First-principles data

At the r2SCAN ΔSCF level, Cu substituting for Si (Cu_{Si}) in zinc blende SiGe [F-43m] (an ordered alloy, charge -3, atom: Cu with 4 Ge at 2.29 Å, part of the defect) (remark: such values missed their lab check, which had only other elements; one k-point can split like atoms by about 0.3 eV) shows a core-level Cu 2p binding-energy shift (relative to interstitial Cu at charge +1) of -2.33 eV, an initial-state part of the Cu 2p shift (relative to interstitial Cu at charge +1) of -1.77 eV and a final-state (screening) part of the Cu 2p shift (relative to interstitial Cu at charge +1) of -0.56 eV.
According to PBEsol, the band of the bend of OH bonded to two Hf (the 3rd highest in wavenumber of 3 such; one mode per cell) at the reacting site before the step O-H* + O-HfCl3* → (O)2HfCl2* + HCl (earlier: HfCl4 binds at O-H and loses Cl as HCl) on hydroxylated monoclinic HfO2(-111), with 2.3 terminal OH and 2.3 bridging OH per nm² (1.3 nm² cell) (remark: such values missed their lab check in r2SCAN+rVV10) has a harmonic wavenumber of 733 cm-1.
At the HSE06 + one-dimensional multiphonon theory level, Fe on Ga's site next to interstitial H in beta-Ga2O3 [C2/m] (on the Ga site with 6 O neighbours at a mean 2.00 Å, net spin 5 μB at charge +1 and 4 μB at charge 0, in a metastable form at charge +1) (remark: other routes probably dominate; such values missed their lab check badly, and real capture can be far faster) shows a direct multiphonon capture cross-section at 300 K (electron capture at charge +1) of 1.4e-16 cm², a direct multiphonon capture cross-section at 150 K (electron capture at charge +1) of 2.9e-16 cm², a direct multiphonon capture cross-section at 450 K (electron capture at charge +1) of 9.1e-17 cm², a direct multiphonon capture coefficient at 300 K (electron capture at charge +1) of 3.2e-09 cm³/s and an activation energy of the capture cross-section near 300 K (electron capture at charge +1) of -0.03 eV.
According to r2SCAN, Rh diffusion via vacancies in tantalum nitride [P-6m2] (on the Ta sublattice, in a pair with one Ta vacancy) has a Bader charge of Rh (at the transition state) of 0.26 e, a magnetic moment of Rh (at the transition state) of 0 μB, a relaxation volume (at the transition state) of -0.8 Å³, a shortest Rh-N distance (at the transition state) of 2.18 Å and a shortest Rh-Ta distance (at the transition state) of 2.65 Å.
According to r2SCAN, an In atom (bonded to 5 O; 3.45 Å from the defect) at an O vacancy with one H 2.5 Å away (charge -1; as H on metal; the missing O was bonded to 1 In and 3 Zn; the metals nearest to the vacant site are Zn at 1.5 Å, Zn at 1.7 Å, In at 2.1 Å, Zn at 2.1 Å and Zn at 3.1 Å) in amorphous indium-zinc oxide (1:3 In:Zn) (remark: such values missed their lab check, which had only other elements; a learned potential made the glass; it may ionize in a larger cell; metals trap two of the electrons, and in HSE06 such forms are almost never as stable as charge +1) has a quadrupole coupling C_Q of ¹¹⁵In of 196 MHz and a field-gradient asymmetry η of 0.58.
According to PBEsol, the band of the C-H stretch of CH3 bonded to N (the 2nd highest in wavenumber of 3 such; one mode per cell) at the reacting site after the step SiMe3* → SiMe2* + Me* (earlier: SiMe3(NMe2) dissociates at its bond to NMe2) on clean Ru(0001) surface (computational cell 1.0 nm² in area) (remark: such values missed their lab check in r2SCAN+rVV10; the product may have lower forms) has a harmonic wavenumber of 2730 cm-1.
According to r2SCAN, W at an Al site of the [-111] Σ7 (321) symmetric tilt grain boundary in RuAl with the CsCl structure (most stable site, solute coverage of 1 atom per 1.00 nm²) has a shortest W-Ru distance from the solute of 2.54 Å, a shortest W-Al distance from the solute of 2.89 Å, a Bader charge of the W solute of 0.88 e and a Voronoi volume of the W solute of 13.7 Å³.
According to DD-RSH-CAM, a K interstitial (K_{i}) in ScAl7N8 [Cm] (atomically ordered alloy) (remark: the guest may have taken a host atom's site; this charge state isn't settled) has a distance from the K atom to its nearest neighbour, N (charge -3) of 2.33 Å.
At the DD-r2SCAN level, Mg substituting for Zr (Mg_{Zr}) in monoclinic zirconium dioxide (total spin moment of 0 μB in the 0 charge state and 1 μB in the -1 charge state) (remark: one charge is never the lowest (negative U); one vibration describes it poorly; from an extrapolated curve; such values missed their lab check) shows a Huang Rhys factor (charge 0, from the geometry of charge -1) of 32.
According to r2SCAN+rVV10 with PBEsol's Born charges and ε∞, TiO2 in the rutile structure with In on 1 of the Ti sites and Li on 1 of the interstitial sites in 16 formula units (lowest-energy configuration found, relaxed to zero stress, space group P1, ideal rutile axes with a ≤ b, single domain at 0 K and constant strain) (remark: this method missed its lab check; the rutile cell can't hold a distortion that may lower it; undoped rutile TiO2 comes out much too soft) has a lowest principal static permittivity of 101, a middle principal static permittivity of 170 and a highest principal static permittivity of 181.
At the r2SCAN with HSE06 band edges + a polaron self-interaction correction level, Pt substituting for Zr (Pt_{Zr}) in PZT 50/50 [R3m] (under the most favourable growth conditions for the dopant, Δμ_Pt = -0.12 eV and Δμ_Zr = -9.04 eV relative to the elemental phases) (remark: not checked against measurements) shows a formation energy with Fermi level at valence band top (charge +1) of -0.29 eV.
According to r2SCAN, a near-interface V_O–Cl complex for SiO2 on Si0.75Ge0.25(001) pseudomorphically strained to Si (in the Si0.75Ge0.25, 0.3 Å away from interface 1) (remark: one site in one model; not checked against measurements) has a binding energy (positive if bound) relative to a free Cl atom (charge 0 before and after) of 2.38 eV, a binding energy (positive if bound) relative to a free Cl atom (Fermi level at the VBM of Si0.75Ge0.25) of 3.00 eV, a binding energy (positive if bound) relative to a free Cl atom (Fermi level at mid-gap of Si0.75Ge0.25) of 2.71 eV and a binding energy (positive if bound) relative to a free Cl atom (Fermi level at the CBM of Si0.75Ge0.25) of 2.44 eV.
At the r2SCAN level, an O atom (bonded to 1 In and 2 Ga; 2.58 Å from the defect) at an O vacancy (charge 0; the missing O was bonded to 1 In, 1 Ga and 2 Zn; nearest metals Ga at 1.6 Å, In at 1.6 Å, Zn at 2.7 Å, Zn at 2.9 Å and Ga at 3.1 Å) in a-In–Ga–Zn–O with cation ratio In:Ga:Zn = 1:1:2 (remark: not checked against measurements; a learned potential made the glass; with the core hole its sign may differ) shows an initial-state O 1s binding-energy shift (relative to its element's mean in the defect-free film) of 0.11 eV and an initial-state O 1s binding-energy shift (relative to the same atom without the defect) of -0.12 eV.
According to r2SCAN, an In atom (bonded to 6 O at 2.07 to 2.40 Å) in a-In–Ga–Zn–O with cation ratio In:Ga:Zn = 3:1:1 (defect-free, melt-quenched sample 8) (remark: such values missed their lab check, which had only other elements; a learned potential made the glass) has a quadrupole coupling C_Q of ¹¹⁵In of 131 MHz and a field-gradient asymmetry η of 0.82.
According to r2SCAN+rVV10, a neutral B atom on C's site in H-covered 3C-SiC(001)(2×1) (slab model with a 1.52 nm² lateral cell) (remark: a carrier lies partly on the slab's underside) has a mean length of the B atom's bonds to the host (in the second atomic layer) of 1.98 Å, a mean length of the B atom's bonds to the host (in the fourth atomic layer (between the dimer rows)) of 1.96 Å, a mean length of the B atom's bonds to the host (in the fourth atomic layer (under a dimer row)) of 1.92 Å, a mean length of the B atom's bonds to the host (in the sixth atomic layer) of 1.94 Å and a mean length of the B atom's bonds to the host (in the eighth atomic layer) of 1.93 Å.
According to LC-ωPBE-D3(BJ)/SMD//B3LYP-D4, the aqueous cleavage of the Si-C bond of SiF3-CH2Si(OH)3 (a cluster model of SiC or SiCO) by HF (3 further explicit waters, etchant at 1 mol/L, associative path) (remark: this method missed its lab check; the change with temperature is unreliable) has a log10 of the Eyring rate per bond in s⁻¹ (80 °C, 1 mol/L of etchant) of -8.7.
According to LDA on r2SCAN+rVV10 geometries, an interstitial O at a 180° DW on (100) in polar orthorhombic (Pca21) Hf0.5Zr0.5O2 (tetragonal pattern inverted, polar layers in register, layer-ordered cations alternating along c, defect in charge state -2 at (0, 0, 0.5) (non-polar parent cell), wall coverage 1 per 51 Å², O-crossing path for wall motion through the cation plane) (remark: not checked against measurements; the extra O can hold its layer partly reversed; the wall slides freely from some places; a well on the path isn't counted; uncorrected for its images' field, which can attract the wall) has a highest overall climb for the wall to pass the defect (easier direction) of 0.535 eV and a highest overall climb for the wall to pass the defect (harder direction) of 0.571 eV.
According to r2SCAN, the 13 O atoms (those within 4 Å of the defect) at an O vacancy (charge 0; the missing O was bonded to 2 Ga and 1 Zn; nearest metals Ga at 1.0 Å, Ga at 2.0 Å, Zn at 2.4 Å, Zn at 3.1 Å and Zn at 3.6 Å) in a-In–Ga–Zn–O with cation ratio In:Ga:Zn = 1:3:6 (remark: not checked against measurements; a learned potential made the glass) has a mean initial-state O 1s binding-energy shift (relative to the same atoms without the defect) of -0.06 eV.
At the G0W0@ωB97X-D3(BJ)//ωB97X-D3(BJ) level, gaseous Cu(nacnac)(NCMe) (name: (acetonitrile)(N,N'-dimethyl-2,4-pentanediiminato)copper) (remark: not checked against measurements) shows a binding energy of occupied level 19 (counted from the highest, with levels of like energy grouped) of 15.0 eV, a binding energy of occupied level 20 (counted from the highest, with levels of like energy grouped) of 15.5 eV, a binding energy of occupied level 21 (counted from the highest, with levels of like energy grouped) of 15.9 eV, a binding energy of occupied level 22 (counted from the highest, with levels of like energy grouped) of 15.9 eV, a binding energy of occupied level 23 (counted from the highest, with levels of like energy grouped) of 16.7 eV and a binding energy of occupied level 24 (counted from the highest, with levels of like energy grouped) of 17.3 eV.
At the LDA on r2SCAN+rVV10 geometries level, an unsupported 6-cation-layer (100) slab cleaved from ferroelectric o-ZrO2 (Pca21) (polar axis c, unpassivated 1×2 cell, 1 Ce replacing Zr in a 51 Å² cell, dopants in the surface layer of cations) (remark: the same calculation in r2SCAN+rVV10 missed its lab check; the doped film is only metastable with the dopants in the middle) shows a segregation energy from the film's middle (negative if favorable) of -0.880 eV per Ce.
At the HISS level, interstitial O near the interface of amorphous HfO2 on amorphous Al2O3 (5.5 Å into the amorphous Al2O3 from interface 1, bonded to 1 Al + 1 O at charge +1, bonded to 3 Al at charge -2) (remark: one site in one model; the same calculation in HSE06 missed its lab check) shows a transition level above valence band of amorphous HfO2 (+1/0) of 1.52 eV.
At the transition-state theory on r2SCAN+rVV10 level, the reaction O-VCl3* + H2O + H2O → O-VCl2(OH)* + HCl + H2O (co-reactant's ligand exchange; following O-H* + VCl4 → O-VCl3* + HCl; the grafted V is bonded to one O and one OH of the surface) on hydroxylated α-cristobalite SiO2(101) with 4.9 single silanols per nm² (slab model with a 1.63 nm² lateral cell) (remark: this method missed its lab check on barriers; the products lie above the transition state) shows a log10 of the rate constant of crossing the barrier in s⁻¹ (from the adsorbed state, 100 °C) of 2.5, a log10 of the rate constant of crossing the barrier in s⁻¹ (from the adsorbed state, 200 °C) of 4.5, a log10 of the rate constant of crossing the barrier in s⁻¹ (from the adsorbed state, 300 °C) of 5.8 and a log10 of the rate constant of crossing the barrier in s⁻¹ (from the adsorbed state, 400 °C) of 6.8.
According to r2SCAN+rVV10, a short-circuited W(110)/HfO2(001)/W(110) capacitor with a polar Pca2_1 film (8 cation planes thick, bcc W strained to fit the film, abrupt single-domain model, polarization counted from cubic fluorite, polarized from bottom to top, with one O moved from the film's outermost layer into the electrode at the bottom interface, one per 79 Å², neutral cell) (remark: not checked against measurements) has a distance from the emptied site to the nearest W (after relaxation) of 1.85 Å, a distance from the emptied site to the nearest O (after relaxation) of 2.44 Å, a distance from the emptied site to the nearest Hf (after relaxation) of 2.11 Å, a distance from the moved O to the nearest W (after relaxation) of 2.02 Å and a distance from the moved O to the nearest O (after relaxation) of 2.54 Å.
At the TASK on r2SCAN+rVV10 geometries level, a shorted capacitor of polar (Pca21) Hf0.5Zr0.5O2 (111) between Ru(0001) electrodes (6 cation planes thick, ordered alloy, hcp Ru strained to fit the film, abrupt single-domain model, polarization counted from cubic fluorite, with Nb in place of the metal of the electrode's first plane at its top interface, polarized away from the top interface) (remark: not checked against measurements) shows a shift of the top interface's electron barrier from the unmodified interface's of -0.96 eV.
According to HSE06, F_O in amorphous In-Ga-Zn-O (In:Ga:Zn = 1:1:4) (O site originally coordinated by three Zn at 1.91, 1.95 and 1.96 Å and one In at 2.18 Å) (remark: a learned potential made the glass; not checked against measurements; one site in one model) has a Fermi level, counted upwards from the conduction band minimum, at which the ion takes two electrons and parts into a neutral O vacancy and a distant ion (charge +1) of 0.69 eV.
At the LAK on r2SCAN geometries level, an O atom (bonded to 2 Ga and 1 Zn; 3.89 Å from the defect) at an O vacancy with one H 2.6 Å away (charge -1; as H on metal; the missing O was bonded to 3 Ga; the metals nearest to the vacant site are Ga at 1.4 Å, Ga at 1.6 Å, Ga at 2.2 Å, Ga at 3.4 Å and Zn at 3.4 Å) in amorphous gallium-zinc oxide (2:1 Ga:Zn) (remark: such values missed their lab check; a learned potential made the glass; metals trap two of the electrons) shows a quadrupole coupling C_Q of ¹⁷O of 5.61 MHz.
At the HSE06 (relaxed in HSE06) level, interstitial O in amorphous Ga-Zn-O with an Ga/Zn atomic ratio of 1/2 (where the defect of charge 0 is a peroxide species, first O coordinated to Ga at 1.89 Å and Zn at 1.98 Å, second to Zn at 1.96 and 1.98 Å) (remark: a learned potential made the glass; not checked against measurements, and a related check on crystals missed; one site in one model; includes a lasting rearrangement of the glass; a lower form of another sort isn't counted) shows an effective correlation energy U of -0.66 eV.
According to HSE06, a Ga–Ga defect pair (Ga_{Ge}–Ga_{Ge}) in rutile germania [P4_2/mnm] (most stable configuration of each charge state) (remark: the pair may not be bound; not checked against measurements) has a relaxation volume (charge -2, Fermi level at the valence band top) of 7.2 Å³, a relaxation volume (charge -2, Fermi level at the conduction band bottom) of -9.7 Å³, a slope of the formation energy with tensile biaxial strain in the (001) plane (charge -2, Fermi level at the valence band top) of -130 meV/% and a slope of the formation energy with tensile strain under uniaxial stress along [100] (charge -2, Fermi level at the valence band top) of -36 meV/%.
At the B3LYP-D4/C-PCM level, the transition state in the aqueous cleavage of the Si-Si bond of SiH2-SiH2 in the ring SiH2(SiH2)4 (a cluster model of amorphous silicon) by HF (3 further explicit waters, etchant at 1 mol/L, direct path with no adduct; at this point: Si-F forms, Si-Si breaks and 4 H transfers) shows a Si-Si distance (bond to the leaving group) of 3.311 Å, a magnitude of the imaginary frequency of 53 cm-1, a Si-F distance (forming bond) of 1.679 Å and an angle between the forming bond and the bond to the leaving group of 174 degrees.
At the HSE06 on r2SCAN geometries level, a Ga atom (bonded to 4 O at 1.82 to 1.99 Å) in amorphous indium-gallium oxide (1:2 In:Ga) (defect-free, melt-quenched sample 4) (remark: such values missed their lab check; a learned potential made the glass) shows a quadrupole coupling C_Q of ⁷¹Ga of -29.2 MHz.
According to optB86b-vdW on r2SCAN geometries, Sc substituting for Si (Sc_{Si}) in titanium silicon carbide [P6_3/mmc] (remark: not checked against measurements) has a solution energy (against bulk Sc and bulk Si) of 1.47 eV.
According to optB86b-vdW on r2SCAN geometries, manganese impurity atoms dissolved in niobium monocarbide [Fm-3m] (rich limits from the elemental reference phases or the onset of spontaneous vacancy formation, neglecting secondary compound phases) (remark: not checked against measurements; this route is in doubt) has an equilibrium activation energy of diffusion as an interstitial, from its most stable site (Nb-rich) of 5.11 eV and an equilibrium activation energy of diffusion as an interstitial, from its most stable site (C-rich) of 5.23 eV.